Calculated properties

Compound & Space group & System & Functional & Result \\
\hline
MgMn2Ni3Si3 & No. 62 & - & r2SCAN & density ρ 5.69 g/cm³; formation energy with respect to competing phases 42 meV per atom; cohesive energy 4.47 eV per atom; density of states at the Fermi level 0.46 per eV per atom \\
LaPd5Au2 & No. 123 & - & r²SCAN+rVV10 & εd of occupied Au states -3.88 eV \\
YRu2O6 & No. 162 & - & r2SCAN & magnetic moment 0.00 μB/atom \\
SrTiF6 & No. 148 & - & PBE0 & magnetic moment 0.00 μB/atom \\
Ba2InO2N & Cmc21 & compare: mixture & RPBE & DFT-RPBE band gap energy Eg 1.60 eV \\
RuBi4I2 & No. 87 & - & r²SCAN+rVV10 & cell volume per atom 34.3 Å3/atom \\
AuP & No. 142 & - & r2SCAN & cell volume per atom 25.1 Å3/atom \\
BeMnF4 & I41/amd & - & r2SCAN & cell volume per atom 10.7 Å3/atom \\
Gd2Ta2C3 & No. 166 & - & r²SCAN+rVV10 & site magnetic moment (max.) 7.01 μB; saturation magnetization 0.00 T; absolute value of the spin polarization at EF 0.0 %; magnetic energy difference ΔE = E_other − EFM (lowest-energy other order) -39 meV per magnetic atom \\
LiAlS2 & No. 33 & - & PBE0 & cell volume per atom 19.9 Å3/atom \\
LaInSiO5 & No. 15 & - & HSE06 & ΔHf -2.77 eV per atom \\
La2NiCrO6 & P21/c & - & r²SCAN+U & magnetic moment 0.40 μB/atom \\
CrAl4 & No. 87 & - & r2SCAN & cell volume per atom 15.0 Å3/atom \\
KIr2B2 & No. 139 & - & r2SCAN & density ρ 8.12 g/cm³; cohesive energy 5.83 eV per atom; density of states at the Fermi level 0.238 per eV per atom \\
Ge2HS4Cl & No. 1 & - & r²SCAN+D4 & calculated minimum vertical gap of the isolated monolayer minus its band gap 0.00 eV; IP of the freestanding monolayer 6.84 eV; vacuum level offset ΔE_vac between the two sides of an isolated layer 0.33 eV; calculated Eg(monolayer) − Eg(bulk) 0.27 eV; 2D magnetization M2D of a freestanding layer 0 μB per nm² \\
Sr3PbTe4 & No. 221 & - & r²SCAN+rVV10 & density ρ 5.60 g/cm³; formation energy with respect to competing phases 6 meV per atom; cohesive energy 4.02 eV per atom \\